First-principles data

crystal; space group; system; method; result
C3S; P6_3mc, hexagonal; -; DFT (r2SCAN); bulk modulus 105 GPa
Ta16CdC8As7; P-6m2, hexagonal; -; DFT (r2SCAN); "density 13.15 g/cm³; energy above competing phases 58 meV/atom; cohesive energy 7.14 eV/atom; states at Fermi level 0.26 per eV per atom"
HfCuGe(114); I4/mmm, tetragonal; -; DFT (r2SCAN); surface energy 1.84 J/m²
alpha-quartz silicon(IV) oxide; P3_221, trigonal; -; DD-RSH-CAM; computed excess of the least direct gap over the band gap by DD-RSH-CAM 0.30 eV
MgCd2ZnTe4; I-4, tetragonal; -; hybrid DFT (HSE06); formation energy -0.71 eV per atom
Cu2ZnSnSe2S2; Fmm2, orthorhombic; -; DFT (r2SCAN); formation energy -0.52 eV per atom
Ni5Ge2; P6_3cm, hexagonal; interstitial B atom (B_i); DFT (r2SCAN); "volume that one added B atom takes up 4.0 Å³; change of the cell's net moment with one B atom added 0.00 μB"
thorium digermanide; Cmmm, orthorhombic; -; r²SCAN+rVV10; bulk modulus 98 GPa